Calculated properties

Q: What does PET-OMat-S (machine-learned potential) give for YCuNiGe2 (I-4m2)?
A: The minimum optical phonon frequency ω_min at the Γ point (imaginary modes negative) is 79.96 1/cm.